[r2SCAN on r2SCAN+rVV10 geometries] clean (111) surface of iridium, reacted PCl3 (split into ClP (on Ir) and 2 × Cl (on Ir)), 0.98 nm⁻² coverage (remark: other products may be lower): work function Φ of the adsorbate/substrate system = 5.15 eV
[B3LYP-D4/C-PCM with no outer waters] water-solvated [Ce(OH)₄(H₂O)₂] complex, distorted octahedral, S = 0: harmonic frequency of the highest-energy normal mode = 3836 cm⁻¹
[DD-r2SCAN] α-quartz SiO2 (P3221), Pd on Si's site, in its lowest form at each charge (remark: the supercell may bias an open shell's anisotropy; not checked against measurements): min eig(Pij), elastic dipole tensor, q = -1, EF − E_VBM = 0 (positive for expansion) = 1.5 eV, intermediate principal component of the defect elastic dipole in charge state -1, Fermi energy at the valence-band maximum, positive for a defect that expands the host = 2.1 eV, largest principal elastic dipole component, q = -1, Fermi level referenced to and set at the VBM (positive sign for lattice dilation) = 8.2 eV
[r2SCAN with semicore states] a-InGaZnO (In:Ga:Zn = 2:1:1), O atom (bonded to 1 In, 1 Ga and 1 Zn at 1.79 to 2.10 Å), undefected host, quenched structure no. 7 (remark: such values missed their lab check; a learned potential made the glass): C_Q (e²qQ/h) of ¹⁷O = 5.29 MHz
[B3LYP-D4/C-PCM with no outer waters] water-solvated [TaF₂(OH)₃(H₂O)] complex, distorted octahedral, S = 0: r(O–H) for the most positive H = 0.972 Å, zero-point energy = 172.2 kJ/mol, coordination number of Ta = 6
[ωB97X-D3(BJ)] gaseous IrF5, name: iridium pentafluoride: Hirshfeld atomic charge of Ir = 0.84 e, algebraically smallest Hirshfeld charge of an individual fluorine atom = -0.23 e, highest q_Hirshfeld among the F atoms = -0.10 e, spin population (Hirshfeld) of the iridium atom = 1.31, lowest Hirshfeld spin population on a single F atom = 0.08, maximum Hirshfeld net spin (α − β) at any one fluorine centre = 0.21
[r²SCAN] Mo (Im-3m), free-standing 1.01 nm diameter [100] nanowire, 16 atoms per repeat (remark: not checked against measurements): energy per atom relative to the bulk crystal at 0 K = 1.253 eV/atom, excess energy per unit nominal surface area at 0 K = 3.22 J/m²
[optB88-vdW//r2SCAN+rVV10] amorphous HfO2 with 6.7 OH per nm², reaction O-H* + HfCp2Me2 → O-Hf(C5H5)Me2* + CpH (HfCp2Me2 = bis(cyclopentadienyl)dimethylhafnium) at a full inhibitor layer of butanethiol (bound by BuSH + OH* → C4H9S* + H2O; 3.3 per nm²), 1.19 nm² cell (remark: not checked against measurements; a surface atom is drawn up, over an unknown barrier; an unconfirmed saddle; one patch of a glass that a learned potential made): TS energy relative to separated reactants = 1.73 eV, ΔE‡ (from the adsorbed state) = 2.66 eV, inhibitor-induced shift in transition-state energy (inhibited minus uninhibited surface, each at its best site) = 1.82 eV
[transition-state theory on ωB97M-V//r2SCAN+rVV10] amorphous Al₂O₃ with 7.2×10¹⁴ OH/cm², reaction [C2H5O]* + Mo(NtBu)2(NMe2)2 → NMe2* + [C2H5O]Mo(NtBu)2(NMe2) (Mo(NtBu)2(NMe2)2 = bis(tert-butylimido)bis(dimethylamido)molybdenum) at a full inhibitor layer of ethanol (bound by EtOH + OH* → C2H5O* + H2O; 5.4 per nm²), at a gas pressure of 10 Pa, in a 1.11 nm² simulation cell (remark: not checked against measurements; in the adsorbed product the ligand only bridges to the surface; one patch of a glass that a learned potential made; the slab has a lower form; with estimated vibrations): log10 of the rate coefficient for desorption of the gaseous product in s⁻¹ at 250 °C = 12.9
[HSE] a C vacancy near the interface of SiO2 on the polar faces of 4H-SiC, 3.8 Å into the 4H-SiC from interface 1, the Si face, (0001), of 4H-SiC against SiO2, at a site bonded to 4 Si (remark: one site in one model; this method missed its lab check): 29Si isotropic hyperfine interaction at the main spin-bearing atom, charge state -1 = -340.4 MHz
[rev-vdW-DF2] CH₃C(CH₂)CH₂ on Si-terminated tetragonal WSi₂(112) (remark: this method missed its lab check): formation energy with CH₄(g) and H₂(g) as reference states = 2.25 eV
[r²SCAN] a-InGaZnO₄ (low density, 5.53 g/cc), Zn atom (bonded to 4 O; 3.28 Å from the defect) at an O vacancy (charge 0; the missing O was bonded to 3 In and 1 Ga; nearest metals In at 1.7 Å, Ga at 1.8 Å, In at 2.4 Å, In at 2.6 Å and Zn at 3.3 Å) (remark: not checked against measurements; a learned potential made the glass; with the core hole its sign may differ): initial-state Zn 1s core-level shift (CLS) from the mean Zn binding energy in the defect-free film = -0.07 eV, initial-state chemical shift of the Zn 1s XPS binding energy from the same atom's defect-free value = -0.02 eV